formula  space group  theory  ΔH$_f$ [eV/atom]
Pt12ZnIn3  P4/mmm  DFT-r2SCAN  -0.4
Yb2ScTaO6  P21/c  DFT-r2SCAN  -3.5
CdCo3P8O24  C2  r2SCAN+U  -2.2
Ba$_4$RhAu$_2$  C2/m, monoclinic  DFT-r2SCAN  -0.5
Rb2BiTeO6  R-3m  DFT-r2SCAN  -1.4
Li$_3$CrU$_2$S$_6$  P$\bar{1}$, triclinic  DFT-r2SCAN  -1.6
Ni$_2$Ge(BO$_3$)$_2$  R$\bar{3}$, rhombohedral  r2SCAN+U+rVV10  -1.7
Pt$_2$TaAl  P4/mmm, tetragonal  DFT-r2SCAN  -0.8
C$_7$H$_8$Br$_2$  P$\bar{1}$, triclinic  r2SCAN+rVV10  -0.1
Sc$_4$MnAg$_3$  P4/mmm, tetragonal  DFT-r2SCAN  -0.2
Os$_2$OF$_8$  C2/m, monoclinic  r2SCAN+rVV10  -1.8
HfTiMn2Ir2Al2  P-4m2  DFT-r2SCAN  -0.7
MnNi$_7$  Fm$\bar{3}$m, cubic  DFT-r2SCAN  -0.1
Mg$_2$Ni$_3$Ga  R$\bar{3}$m, rhombohedral  DFT-r2SCAN  -0.3
CsAgYBr$_5$  C2/c, monoclinic  r2SCAN+rVV10  -1.7
Li3Co(BO3)2  P-1  r2SCAN+U  -2.2
FePa2GeO8  Cmmm  r2SCAN+U  -2.9
CsNaZrCl$_6$  P$\bar{3}$1c, trigonal  r2SCAN+rVV10  -2.2
Cs3Sm2TbTe6  C2/m  r2SCAN+rVV10  -1.7
Fr$_3$TiF$_6$  Immm, orthorhombic  r2SCAN+U  -3.3
CrPd$_2$Si$_3$  Pmc2$_1$, orthorhombic  DFT-r2SCAN  -0.4
SrPb$_5$Te$_6$  C2/m, monoclinic  r2SCAN+rVV10  -0.7
Ta2Nb7  C2/m  DFT-r2SCAN  0.0
PdGeTeS$_2$  C2/m, monoclinic  r2SCAN+rVV10  -0.3
RhPt$_4$Cu$_4$  I4/mmm, tetragonal  DFT-r2SCAN  -0.1
Mg(VO)$_4$(PO$_4$)$_4$  P1, triclinic  r2SCAN+U  -2.5
ScTaCo$_2$Sb$_2$  Pmn2$_1$, orthorhombic  DFT-r2SCAN  -0.6
Sc$_3$Pd$_4$In  R$\bar{3}$m, rhombohedral  DFT-r2SCAN  -0.9
MoFe$_2$Ni  I$\bar{4}$m2, tetragonal  DFT-r2SCAN  0.1
Sm$_6$IrO$_{12}$  R$\bar{3}$, rhombohedral  DFT-r2SCAN  -3.2
TiIr2Al8  Immm  DFT-r2SCAN  -0.7
Cr$_2$VS$_4$  Pbam, orthorhombic  DFT-r2SCAN  -1.1